Formula; Symmetry; System; Functional; Conduction band minimum below the vacuum level [eV]
trigonal PbSn2SSe2(10-10) slab; P-3m1, no. 164; d_slab = 3.6 Å; DFT-PBEsol; 4.39